When a surface Hf atom (bonded to 5 O, and to Cl of the adsorbate; 1.7 Å below the adsorbate-free surface's top heavy atom) beside reacted HfCl4 (split into Cl3Hf (on Hf and O) and Cl (on Hf)) on bare a-HfO2 (0.84 nm⁻² coverage) is calculated with r2SCAN on r2SCAN+rVV10 geometries (remark: one small patch, and a learned potential made the glass; other products may be lower), the net Bader charge of the hafnium atom in the ground state is 2.59 e and the q_Bader(Hf) with the core hole (hole charge included) is 2.71 e.

When a Hf atom (in C4H12HfN2; bonded to 2 N, and to 4 O of the surface) of the adsorbed product of the step O-H* + O-Hf(NMe2)3* → (O)2Hf(NMe2)2* + HNMe2 (earlier: Hf(NMe2)4 binds at O-H and loses NMe2 as HNMe2) on hydroxylated monoclinic ZrO2(-111) surface (4.5 bridging OH/nm²) (0.75 nm⁻² coverage) is calculated with r2SCAN on r2SCAN+rVV10 geometries (remark: the product may have lower forms), the net Bader charge of the hafnium atom in the ground state is 2.45 e, the q_Bader(Hf) with the core hole (hole charge included) is 2.52 e and the increase in the adsorbate's Bader electron population with the core hole (an overestimate of the charge transfer) is 0.51.

When Hf diffusing by the vacancy mechanism in cubic AlIr in Pm-3m (Al-site substitutional–vacancy pair, vacancy also on the Al site) is calculated with r2SCAN, the Q_Bader(Hf), lowest-energy state is 1.82 e, the magnetic moment of Hf in the lowest-energy state is 0 μ_B, the defect-induced volume change upon relaxation, lowest-energy state is 1.6 Å3, the d_min(Hf-Ir) in the lowest-energy configuration is 2.64 Å and the d_min(Hf-Al) in the lowest-energy configuration is 3.01 Å.

When a Hf atom (bonded to 5 O at 2.08 to 2.18 Å and 1 W at 3.15 Å; 4.3 Å from the defect's centre; 3.0 Å into the monoclinic HfO2(010) from the electrode's outer plane) at N on O's site (1.5 Å outside the electrode's outer plane) in a stack of monoclinic HfO2(010) between tungsten(110) electrodes is calculated with r2SCAN (remark: one small model of the interface; atoms move off their sites), the ground-state net Bader charge on the hafnium atom is 2.37 e and the screening charge (electrons gained) on the core-hole atom in bands within roughly 1 eV of E_F is 0.70.

When the C–Ta complex (C_O–Ta_Hf) in HfO4Zr in Pc (polar orthorhombic phase, alternating Hf/Zr (001) layers, charge state -3, O site coordinated by 2 Hf (2.13–2.25 Å) and 2 Zr (2.13–2.26 Å)) is calculated with r2SCAN, the Hf Bader charge (one atom, 3.8 Å from the defect center) is 2.64 e, the Zr Bader charge (one atom, 4.2 Å from the defect center) is 2.64 e and the O Bader charge (one atom, 4.4 Å from the defect center) is -1.33 e.

When cubic CHf in Fm-3m is calculated with r2SCAN, the q_Bader(Hf), 6-fold C-coordinated site is 2.01 e and the q_Bader(C), 6-fold Hf-coordinated site is -2.01 e.